Calculated properties

m-zirconia, C substituting for O neighboring Ge substituting for Zr, charge +1, spin 1/2, on the O site with 4 Zr at a mean 2.21 Å, about C1 symmetry, nucleus: Ge with 3 O at 1.78 to 1.81 Å and 1 C at 1.90 Å, part of the defect, 1.9 Å from the atom with the most spin by DD-PBE0 on HSE06 geometries (remark: this charge is never the stable one; the isotropic part lacks core polarization) → isotropic hyperfine coupling A_iso of the ⁷³Ge nucleus 28.0 MHz, ⁷³Ge anisotropic hf coupling A_aniso (A∥ = A_iso + 2A_aniso) -1.36 MHz
the reaction CoH(PF3)4* → CoH(PF3)3* + PF3* on Co/Si-terminated CoSi(100) precovered with 15.4 Si per nm², 1.56 nm² cell by rev-vdW-DF2 (remark: this method missed its lab check on clean surfaces' barriers; the layer is metastable; a lower path, on which other bonds change too, may exist) → activation barrier relative to the adsorbed reactant 1.49 eV, Ea,rev (from separately adsorbed products) 2.09 eV, transition-state level on the energy profile, with the gas-phase reactant as zero 0.82 eV
Si on Ga's site with added H near the interface of Si3N4 on the polar faces of GaN, 3.3 Å into the GaN from its (0001) gallium-face interface with Si₃N₄ (interface 1) by HSE06 (remark: one site in one model; not checked against measurements) → binding energy of H relative to a free H atom (positive if bound), charge state 0 before and after binding 1.43 eV, H binding energy Eb (free-atom reference, positive if bound, EF at the GaN CBM) 1.25 eV
Hf-O bond cleavage in the Hf(OH)₃-OZr(OH)₃ cluster model of doped or mixed HfO₂ by HF in aqueous solution, explicit solvation by 3 extra H2O, etchant conc. 1 M, alternate mechanism to the lowest found, via initial addition of the new ligand to the metal by ωB97M-V/C-PCM//B3LYP-D4 (remark: this method missed its lab check; the metal has fewer neighbors than in many solids, so may react far more easily than its film; the metal may hold too few waters; ωB97M-V's barriers on metals are below measured ones; forms with a further bridge, which can be much lower, were left out) → activation free energy at 25 °C (largest rise from the reactants or any earlier minimum) 61.3 kJ mol⁻¹
HCHO* dissociation to CH₂* + O* on CH₂CHCHCH₂/Mo(110) with 1.8 CH₂CHCHCH₂ species/nm², surface cell area 1.12 nm² by optB88-vdW//rev-vdW-DF2 (remark: not checked against measurements; the layer has a lower arrangement that the search missed) → reaction energy relative to isolated adsorbed species, without coadsorbate interactions -1.54 eV
clean Ta(110) surface, C atom (in C14H17Ru; bonded to H and 2 C, and to 3 Ta of the surface) of reacted Ru(EtCp)2 (split into C14H17Ru (on Ta) and H (on Ta)), 0.81 nm⁻² coverage by PBEsol ΔSCF on r²SCAN+rVV10 geometries (remark: not checked against measurements; other products may be lower) → core-level C 1s binding-energy shift (relative to C bonded to H, 2 C and Ru in gaseous Ru(EtCp)2, the higher in binding energy of 2 such, after adding the adsorbate-free surface's work function) -0.42 eV
amorphous indium gallium oxide with an atomic In:Ga ratio of 1:1, O atom (bonded to 1 In and 2 Ga; 2.77 Å from the defect) at an O vacancy with one H 2.1 Å away (charge -1; as H on metal; the missing O was bonded to 1 In and 2 Ga; the metals nearest to the vacant site are Ga at 1.4 Å, In at 1.7 Å, Ga at 2.5 Å, Ga at 3.4 Å and Ga at 3.4 Å) by r2SCAN (remark: such values missed their lab check; a learned potential made the glass; the structure isn't a minimum in HSE06; metals trap two of the electrons, and in HSE06 such forms are almost never as stable as charge +1) → ¹⁷O QCC (C_Q) 5.79 MHz, asymmetry parameter η of the electric field gradient tensor 0.28
Ge(100)-(2×1) with coadsorbed SH and H (one pair per dimer, all SH along one edge of the dimer row), band of the symmetric Si-C stretch of CH3 bonded to Si (one mode per cell) at the reacting site after the step S-H* + SiMe3(NMe2) → S-SiMe3* + HNMe2, cell area 1.3 nm² by r²SCAN+rVV10 (remark: the product may have lower forms) → harmonic normal-mode frequency 632 cm-1, harmonic freq. (deuterated, H → D) 564 cm-1
α-cristobalite SiO₂(101) with 4.9 Q³ silanols/nm², C atom (in C7H10HfN; bonded to H, 2 C and Hf; one of 5 alike) of the adsorbed product of the step O-Hf(C5H5)(NMe2)2* → O-Hf(C5H5)(NMeCH2)* + HNMe2 (earlier: HfCp(NMe2)3 binds at O-H and loses NMe2 as HNMe2), 0.61 nm⁻² coverage by PBEsol ΔSCF on r²SCAN+rVV10 geometries (remark: not checked against measurements; the product may have lower forms) → shift in carbon 1s binding energy from that of carbon bonded to H, 2 C and Hf in gaseous cyclopentadienyltris(dimethylamido)hafnium -0.07 eV
H-capped Si₀.₅Ge₀.₅(100)-(2×1) (one H per dimer atom) after uptake of 3.3 HCl per nm², 1.23 nm² surface cell by r²SCAN+rVV10 (remark: a rebuilt layer, which a real surface needn't reach; from a provisional projection; one random arrangement of the alloy) → average Cl–Si ICOHP of added Cl bonded to 1 Si -7.23 eV
bare TiN(100), reaction ZrCp(NMe2)3 → Zr(C5H5)(NMe2)2* + NMe2* (dissociative adsorption), 1.16 nm² cell by rev-vdW-DF2//r²SCAN+rVV10 (remark: r2SCAN+rVV10 missed its lab check on barriers; a structure isn't fully relaxed; crowded by its periodic images; its electronic state is in doubt) → activation energy from the adsorbed state 0.81 eV, transition state energy with respect to the isolated reactants -1.13 eV, reverse activation barrier Ea(rev) 1.25 eV, overall activation energy, largest rise from any state to a later one 0.81 eV
Ir (space group Fm-3m), solute Co on the (111) surface, unreconstructed, with the B step (close-packed, with a triangular microfacet), on the vicinal (332) surface with terraces 12.5 Å wide, one Co per 8.1 Å of step by r²SCAN+rVV10 on rescaled PBEsol geometries (remark: this method missed its lab check; a single point with large forces left, so relaxing it would change the energy) → step-edge binding energy Eb (most favourable terrace site to most favourable step site, positive for attraction to the step) 0.43 eV, shift in step-edge energy per unit length for terrace-to-step transfer of cobalt -52 meV/Å, log10 of the step-to-terrace site occupancy ratio (most stable site of each, dilute Boltzmann estimate at 25 °C) 7.2, log10 of the step-to-terrace site occupancy ratio (most stable site of each, dilute Boltzmann estimate at 200 °C) 4.6, log10 of the step-to-terrace site occupancy ratio (most stable site of each, dilute Boltzmann estimate at 400 °C) 3.2
amorphous indium zinc oxide with an atomic In:Zn ratio of 1:3, Zn atom (with a share of the trapped electrons; neighbours O at 2.01, 2.05, 2.06 and 2.29 Å; nearest metal Zn at 2.63 Å; 1.67 Å from the defect) at an O vacancy with one H 2.5 Å away (charge -1; as H on metal; the missing O was bonded to 1 In and 3 Zn; the metals nearest to the vacant site are Zn at 1.5 Å, Zn at 1.7 Å, In at 2.1 Å, Zn at 2.1 Å and Zn at 3.1 Å) by HSE06 on r²SCAN geometries (remark: such values missed their lab check; a learned potential made the glass; it may ionize in a larger cell; metals trap two of the electrons, and in HSE06 such forms are almost never as stable as charge +1) → ⁶⁷Zn NMR quadrupolar coupling parameter C_Q -21.8 MHz, asymmetry parameter η of the electric field gradient tensor 0.56
Co substituting for Si at the (011) twin boundary in MnP-type NiSi, 1.51 solute atoms per nm² by RPBE (remark: not checked against measurements; the solute's site lies off the boundary plane) → ΔE_seg, most stable site, referenced to the like site in bulk NiSi (negative for binding) 0.12 eV
migration of Zn along a Σ3 [1-10](111) symmetric tilt grain boundary in fcc-Rh by PBEsol (remark: the same calculation in r2SCAN missed its lab check) → energy of substitutional Zn relative to the lowest-energy Zn configuration there 0.00 eV, ΔE(Zn_Rh–V_Rh) vs. the lowest-energy Zn configuration there 1.80 eV
gaseous SnCl2Br2, name: dibromodichlorotin by binary-encounter-Bethe (BEB) theory on G0W0 levels//ωB97X-D3(BJ) (remark: not checked against measurements) → E(σ_max) for electron-impact ionization 64 eV
8-formula-unit perovskite CaTiO₃ cell containing 1 Mg and 1 W in place of Ti atoms, lowest-energy config. found, stress = 0, SG P1, pseudocubic a ≤ b ≤ c by LDA (remark: the same calculation in r2SCAN+rVV10 missed its lab check; the cell is polar, so this may be a frozen ferroelectric's response) → soft-mode frequency (E ∥ a) 71 cm-1, polar soft-mode frequency ωSM along b 96 cm-1, wavenumber of the soft transverse optical phonon polarised along c 74 cm-1, soft-mode fraction of the ionic dielectric tensor component ε_ion,aa 0.35, soft-mode fraction of the ionic dielectric constant along b 0.43, proportion of the ionic dielectric response along c arising from the soft phonon 0.14
clean β-Ga₂O₃(010) slab, ordered monolayer of the thiol C6H6S (R-SH → RS* + H*, R = phenyl, H* on a surface anion), surface density 4.37 molecules per nm², 3 in each cell by BEEF-vdW on rev-vdW-DF2 geometries (remark: not checked against measurements; the uncoated surface has a lower, rebuilt form) → energy change per molecule on reaction of the gas with the uncoated surface (negative if energy is released) -1.66 eV
an O vacancy near the interface of monoclinic ZrO2(001) on amorphous SiO2, 3.5 Å into the amorphous SiO2 from interface 2, at a site bonded to 2 Si by HISS (remark: one site in one model; a metastable level in HSE06; a nearby site is lower; a lower state of another sort isn't counted; includes a wider rearrangement of the stack; the same calculation in HSE06 missed its lab check) → Et − EV (+2/+1, m-ZrO₂) 3.69 eV
cubic diamond (carbon), substitutional Ge neighboring substitutional N, charge 0, spin 1/2, about Cs symmetry, nucleus: N with 2 C at 1.43 Å and 1 Ge at 1.73 Å, part of the defect, 2.02 Å from the atom with the most spin by HSE06 → PAW-sphere p spin population of the atom 0.125 electrons
(001)Si/SiO₂ structure at 1.5% equibiaxial compressive strain, O atom (bonded to 2 Si at 1.62 to 1.64 Å with an angle of 131°; 2.5 Å from the defect's centre; 2.9 Å into the amorphous SiO2 from the interface) at an O vacancy (charge 0; 2.7 Å into the amorphous SiO2 from the interface) in a stack by r²SCAN ΔSCF on HSE06 geometries (remark: atoms' shifts narrowly missed their lab check; one small model of the interface) → O 1s XPS peak shift toward higher binding energy from the average position inside the amorphous SiO₂ before the defect is introduced -0.53 eV
monoclinic hafnium oxide, F substituting for O neighboring Nb substituting for Hf, charge +1, spin 1/2, on the O site with 3 Hf at a mean 2.08 Å, about C1 symmetry, nucleus: F with 2 Hf at 2.13 to 2.25 Å and 1 Nb at 2.22 Å, part of the defect, 2.22 Å from the atom with the most spin by HSE06 (remark: in a test radical the isotropic part was over 25% off the all-electron value) → ¹⁹F principal hyperfine coupling constant (smallest in magnitude) -15.4 MHz, intermediate-magnitude principal value of the ¹⁹F hyperfine tensor -18.3 MHz, largest-magnitude principal value of the ¹⁹F hyperfine tensor 51.4 MHz, core-polarisation correction to a_iso(¹⁹F) -10.5 MHz
otherwise H-covered Si(110), band of the rock of GeH3 bonded to Ge (2 modes per cell) at the reacting site after the step GeH4(g) → GeH3* + H* (at two bonded surface atoms (bare Ge and bare Ge)), 1.3 nm² cell by rev-vdW-DF2 (remark: the product may have lower forms) → intensity-weighted average harmonic wavenumber 451 cm-1
HCOOH* → HCOO* + H* on Ru(10-15) with 0.6 p-cymene molecules per nm² preadsorbed, 1.69 nm² cell, cymene: p-cymene by RPBE//rev-vdW-DF2 (remark: an adsorbed state may be short-lived; the search may have missed a lower arrangement of the layer) → activation barrier relative to the adsorbed reactant 0.64 eV
a-InGaZnO (In:Ga:Zn = 5:1:3), O atom (neighbours Zn at 1.95 Å (which has 4 O), In at 2.10 Å (5 O), In at 2.20 Å (5 O), In at 2.37 Å (6 O); 1.8 Å from the defect) at an O vacancy (charge +2; the missing O was bonded to 2 In and 2 Zn; nearest metals Zn at 1.8 Å, Zn at 2.0 Å, In at 2.4 Å, In at 2.4 Å and Ga at 3.1 Å) by LAK ΔSCF on r²SCAN geometries (remark: not checked against measurements; a learned potential made the glass; includes a lasting rearrangement of the glass; without the cell's charged background, about 0.2 eV higher per unit of positive charge) → O 1s core-level shift (CLS) from the mean O binding energy in the pristine film 0.18 eV
H atom in an interstitial position near the boundary between nitrided SiO₂ and 4H-SiC polar faces, 4.7 Å into the 4H-SiC from interface 2, the C face, (000-1), of 4H-SiC against nitrided SiO2, bonded to 1 C at charge +1, bonded to 4 Si at charge -1 by HSE06 (remark: one site in one model) → total spin magnetisation in charge state +1 0.00 Bohr magnetons, minimum bond length at the H atom (H–C bond), charge state +1 1.112 angstrom, Q(H) from IAO analysis, charge state +1 0.26 e
gaseous SiF2(NiPr2), name: (diisopropylamido)difluorosilicon by G0W0@ωB97X-D3(BJ)//ωB97X-D3(BJ) (remark: not checked against measurements) → IE of occupied level 7, numbered from the top with degenerate levels merged 13.8 eV, IE of occupied level 8, numbered from the top with degenerate levels merged 13.9 eV, IE of occupied level 9, numbered from the top with degenerate levels merged 14.5 eV, IE of occupied level 10, numbered from the top with degenerate levels merged 14.5 eV, IE of occupied level 11, numbered from the top with degenerate levels merged 14.9 eV, IE of occupied level 12, numbered from the top with degenerate levels merged 15.1 eV
a free-standing (101) film of 8 cation layers cut from polar orthorhombic (Pca21) Hf0.5Zr0.5O2, polar axis c, Hf and Zr in alternate planes, with 1 × (O added as a peroxide) on each face per 37 Å² cell by r²SCAN+rVV10 (remark: not checked against measurements; it may have no barrier to the lower form; only metastable) → mean cation q_Bader (cation layer 7 from the +P face) 2.65 e, mean cation q_Bader (cation layer 8 from the +P face) 2.60 e
Ta adatom on a free-standing 1H-MoS₂ monolayer with a single top-side S vacancy, biaxially stretched by 6% by rev-vdW-DF2 on r²SCAN+rVV10 geometries (remark: the same calculation in r2SCAN+rVV10 missed its lab check) → binding energy at the most stable site, relative to the free atom (positive = bound) 7.49 eV, energy of the transition state for crossing the sheet, with the free atom as zero -6.22 eV, energy at the most stable site relative to an adatom on the pristine sheet -1.33 eV, transition-state energy for passing through the sheet, relative to an adatom on the pristine sheet -0.05 eV
WC (space group P-6m2), Br migration by the interstitial mechanism, at rest Br takes a site of C and pushes that atom out, in the fastest direction, within the (001) plane, under 1 bar each of HBr and H2, as if the solution stayed dilute and no compound formed by RPBE + harmonic transition-state theory on rescaled r²SCAN geometries and vibrations (remark: not checked against measurements; the small cell strains the interstitial, raising its energy; the small cell strains the saddle, raising its energy; one saddle of the network is mostly a move of host atoms, with an assumed prefactor; a lower path may have been missed) → log₁₀ of the permeability Φ (atoms m⁻¹ s⁻¹) at 100 °C -217.5, log₁₀ of the permeability Φ (atoms m⁻¹ s⁻¹) at 400 °C -113.2, log₁₀ of the permeability Φ (atoms m⁻¹ s⁻¹) at 800 °C -64.7
added nickel atom in sp²-hybridized amorphous BN, charge state q = 0, lowest-energy site per supercell, averaged over supercells by DD-PBE0 on r²SCAN geometries (remark: not checked against measurements; the glass is a bond-switching model; the glass settled further in some cells) → E_sol vs. isolated Ni atom -2.48 eV
decomposition of SiBr₃Cl* into SiBr₃* and Cl* over the Mo/Si-terminated (110) facet of MoSi₂ in its tetragonal phase by r²SCAN+rVV10//rev-vdW-DF2 (remark: not checked against measurements) → reaction energy relative to isolated adsorbed species, without coadsorbate interactions -0.43 eV